Calculated properties

We ran r2SCAN+rVV10 shifted to the HSE06 gap on Ba$_6$TeSe$_2$S$_3$ (C2/m) and found that its calculated onset above band gap is 0.36 eV, its onset of direct absorption at 10 per μm is 3.19 eV, its direct absorption at 589 nm is 0.00 per μm and its efficiency of an ideal solar cell 0.5 μm thick by direct absorption is 7.2 %.
When MgIn$_2$Te$_4$ (magnesium indium telluride) (I$\bar{4}$) is calculated with r2SCAN shifted to the HSE06 gap+SOC, the calculated onset above band gap is 0.08 eV, the onset of direct absorption at 10 per μm is 2.46 eV, the direct absorption at 589 nm is 2.8 per μm and the efficiency of an ideal solar cell 0.5 μm thick by direct absorption is 25.3 %.
When Cs2Li2PuO6 (R-3m) is calculated with r2SCAN shifted to the HSE06 gap, the calculated onset above band gap is 1.13 eV, the onset of direct absorption at 10 per μm is 3.70 eV, the direct absorption at 589 nm is 0.00 per μm and the efficiency of an ideal solar cell 0.5 μm thick by direct absorption is 3.0 %.
When PuBr$_3$F (P1) is calculated with r2SCAN+rVV10 shifted to the HSE06 gap, the calculated onset above band gap is 0.02 eV, the onset of direct absorption at 10 per μm is 2.01 eV, the direct absorption at 589 nm is 12 per μm and the efficiency of an ideal solar cell 0.5 μm thick by direct absorption is 30.6 %.
When PaOS (P4/nmm) is calculated with r2SCAN shifted to the HSE06 gap, the calculated onset above band gap is 0.05 eV, the onset of direct absorption at 10 per μm is 1.01 eV, the direct absorption at 589 nm is 19 per μm and the efficiency of an ideal solar cell 0.5 μm thick by direct absorption is 29.5 %.
When PuInPbBr$_6$ (P$\bar{3}$1c) is calculated with r2SCAN+rVV10 shifted to the HSE06 gap, the calculated onset above band gap is 0.18 eV, the onset of direct absorption at 10 per μm is 4.78 eV, the direct absorption at 589 nm is 0.00 per μm and the efficiency of an ideal solar cell 0.5 μm thick by direct absorption is 5.4 %.
When Sr$_3$SiAs$_4$ (Pnma) is calculated with r2SCAN+rVV10 shifted to the HSE06 gap, the calculated onset above band gap is 0.07 eV, the onset of direct absorption at 10 per μm is 1.98 eV, the direct absorption at 589 nm is 24 per μm and the efficiency of an ideal solar cell 0.5 μm thick by direct absorption is 26.8 %.
We ran r2SCAN shifted to the HSE06 gap on Tc$_2$RbF$_{11}$ (Ibam) and found that its calculated onset above band gap is 0.01 eV, its onset of direct absorption at 10 per μm is 2.38 eV, its direct absorption at 589 nm is 0.00 per μm and its efficiency of an ideal solar cell 0.5 μm thick by direct absorption is 3.7 %.
We ran r2SCAN+U shifted to the HSE06 gap on Sr2FeWO6 (P-1) and found that its calculated onset above band gap is 0.15 eV, its onset of direct absorption at 10 per μm is 2.37 eV, its direct absorption at 589 nm is 0.00 per μm and its efficiency of an ideal solar cell 0.5 μm thick by direct absorption is 15.4 %.
When C$_{12}$H$_9$MnO$_3$S (P2$_1$/m) is calculated with r2SCAN+rVV10 shifted to the HSE06 gap, the calculated onset above band gap is 0.29 eV, the onset of direct absorption at 10 per μm is 3.01 eV, the direct absorption at 589 nm is 0.00 per μm and the efficiency of an ideal solar cell 0.5 μm thick by direct absorption is 3.5 %.
We ran r2SCAN+rVV10 shifted to the HSE06 gap on C32H36N2 (P-1) and found that its calculated onset above band gap is 0.30 eV, its onset of direct absorption at 10 per μm is 2.43 eV, its direct absorption at 589 nm is 0.00 per μm and its efficiency of an ideal solar cell 0.5 μm thick by direct absorption is 8.5 %.
When BaZrTe3 (Pnma) is calculated with r2SCAN+rVV10 shifted to the HSE06 gap, the calculated onset above band gap is 0.03 eV, the onset of direct absorption at 10 per μm is 1.55 eV, the direct absorption at 589 nm is 28 per μm and the efficiency of an ideal solar cell 0.5 μm thick by direct absorption is 5.6 %.
When Sc$_2$Se$_2$S (Immm) is calculated with r2SCAN shifted to the HSE06 gap, the calculated onset above band gap is 0.69 eV, the onset of direct absorption at 10 per μm is 2.47 eV, the direct absorption at 589 nm is 3.9 per μm and the efficiency of an ideal solar cell 0.5 μm thick by direct absorption is 13.9 %.
When Ba2CrWO6 (I4/mmm) is calculated with r2SCAN+U shifted to the HSE06 gap, the calculated onset above band gap is 0.58 eV, the onset of direct absorption at 10 per μm is 3.37 eV, the direct absorption at 589 nm is 0.00 per μm and the efficiency of an ideal solar cell 0.5 μm thick by direct absorption is 7.5 %.
We ran r2SCAN shifted to the HSE06 gap on ErAl3C3 (P63/mmc) (remark: 4f levels left out) and found that its calculated onset above band gap is 1.21 eV, its onset of direct absorption at 10 per μm is 2.17 eV, its direct absorption at 589 nm is 7.0 per μm and its efficiency of an ideal solar cell 0.5 μm thick by direct absorption is 5.6 %.
When K3Se2S (P-62m) is calculated with r2SCAN+rVV10 shifted to the HSE06 gap, the calculated onset above band gap is 2.52 eV, the onset of direct absorption at 10 per μm is 4.43 eV, the direct absorption at 589 nm is 0.00 per μm and the efficiency of an ideal solar cell 0.5 μm thick by direct absorption is 4.4 %.
When Li3Rh2NpSe6 (C2/m) is calculated with r2SCAN shifted to the HSE06 gap, the calculated onset above band gap is 0.12 eV, the onset of direct absorption at 10 per μm is 1.48 eV, the direct absorption at 589 nm is 19 per μm and the efficiency of an ideal solar cell 0.5 μm thick by direct absorption is 29.8 %.
When Ba3P2 (I-42d) is calculated with r2SCAN+rVV10 shifted to the HSE06 gap, the calculated onset above band gap is 0.22 eV, the onset of direct absorption at 10 per μm is 2.13 eV, the direct absorption at 589 nm is 9.0 per μm and the efficiency of an ideal solar cell 0.5 μm thick by direct absorption is 19.8 %.
When FeAsP (Pmn2$_1$) is calculated with r2SCAN shifted to the HSE06 gap, the calculated onset above band gap is 0.37 eV, the onset of direct absorption at 10 per μm is 2.08 eV, the direct absorption at 589 nm is 12 per μm and the efficiency of an ideal solar cell 0.5 μm thick by direct absorption is 20.7 %.
When NpH$_2$Br (R$\bar{3}$m) is calculated with r2SCAN+rVV10 shifted to the HSE06 gap, the calculated onset above band gap is 0.07 eV, the onset of direct absorption at 10 per μm is 2.79 eV, the direct absorption at 589 nm is 0.00 per μm and the efficiency of an ideal solar cell 0.5 μm thick by direct absorption is 7.7 %.
When TlIn5S7 (P21/m) is calculated with r2SCAN shifted to the HSE06 gap, the calculated onset above band gap is 0.56 eV, the onset of direct absorption at 10 per μm is 2.86 eV, the direct absorption at 589 nm is 0.96 per μm and the efficiency of an ideal solar cell 0.5 μm thick by direct absorption is 17.3 %.
We ran r2SCAN+rVV10 shifted to the HSE06 gap on YbCa$_2$Sb$_2$ (P$\bar{3}$m1) and found that its calculated onset above band gap is 0.65 eV, its onset of direct absorption at 10 per μm is 1.81 eV, its direct absorption at 589 nm is 15 per μm and its efficiency of an ideal solar cell 0.5 μm thick by direct absorption is 15.3 %.
When OsFeBa$_2$O$_6$ (R$\bar{3}$m) is calculated with r2SCAN+U shifted to the HSE06 gap, the calculated onset above band gap is 0.42 eV, the onset of direct absorption at 10 per μm is 2.70 eV, the direct absorption at 589 nm is 0.00 per μm and the efficiency of an ideal solar cell 0.5 μm thick by direct absorption is 8.1 %.
We ran r2SCAN shifted to the HSE06 gap on Sc$_3$PdO$_6$ (R$\bar{3}$) and found that its calculated onset above band gap is 0.01 eV, its onset of direct absorption at 10 per μm is 2.55 eV, its direct absorption at 589 nm is 0.00 per μm and its efficiency of an ideal solar cell 0.5 μm thick by direct absorption is 8.8 %.
When TcAgSr$_2$O$_6$ (P2$_1$/c) is calculated with r2SCAN shifted to the HSE06 gap, the calculated onset above band gap is 0.01 eV, the onset of direct absorption at 10 per μm is 1.60 eV, the direct absorption at 589 nm is 41 per μm and the efficiency of an ideal solar cell 0.5 μm thick by direct absorption is 33.0 %.
We ran r2SCAN shifted to the HSE06 gap on GaAg$_3$S$_3$ (P2$_1$/c) and found that its calculated onset above band gap is 0.34 eV, its onset of direct absorption at 10 per μm is 2.93 eV, its direct absorption at 589 nm is 3.0 per μm and its efficiency of an ideal solar cell 0.5 μm thick by direct absorption is 22.3 %.
When C$_{13}$H$_{11}$N$_3$O$_7$ (P2$_1$) is calculated with r2SCAN+rVV10 shifted to the HSE06 gap, the calculated onset above band gap is 0.23 eV, the onset of direct absorption at 10 per μm is 4.15 eV, the direct absorption at 589 nm is 0.00 per μm and the efficiency of an ideal solar cell 0.5 μm thick by direct absorption is 4.2 %.
When ZnBeTe2 (Pmc21) is calculated with r2SCAN+rVV10 shifted to the HSE06 gap, the calculated onset above band gap is 0.67 eV, the onset of direct absorption at 10 per μm is 3.90 eV, the direct absorption at 589 nm is 0.00 per μm and the efficiency of an ideal solar cell 0.5 μm thick by direct absorption is 3.5 %.
We ran r2SCAN shifted to the HSE06 gap on Cu2O3 (R-3c) and found that its calculated onset above band gap is 0.14 eV, its onset of direct absorption at 10 per μm is 2.24 eV, its direct absorption at 589 nm is 0.00 per μm and its efficiency of an ideal solar cell 0.5 μm thick by direct absorption is 16.7 %.
When TaCrAlO$_6$ (P4$_2$nm) is calculated with r2SCAN+U shifted to the HSE06 gap, the calculated onset above band gap is 0.02 eV, the onset of direct absorption at 10 per μm is 2.17 eV, the direct absorption at 589 nm is 7.4 per μm and the efficiency of an ideal solar cell 0.5 μm thick by direct absorption is 28.1 %.
When Sn$_2$Te$_3$ (Pnma) is calculated with r2SCAN+rVV10 shifted to the HSE06 gap, the calculated onset above band gap is 0.20 eV, the onset of direct absorption at 10 per μm is 1.25 eV, the direct absorption at 589 nm is 69 per μm and the efficiency of an ideal solar cell 0.5 μm thick by direct absorption is 10.6 %.
We ran r2SCAN+rVV10 shifted to the HSE06 gap on Au3KRb2As2 (R-3m) and found that its calculated onset above band gap is 0.19 eV, its onset of direct absorption at 10 per μm is 2.29 eV, its direct absorption at 589 nm is 5.8 per μm and its efficiency of an ideal solar cell 0.5 μm thick by direct absorption is 22.3 %.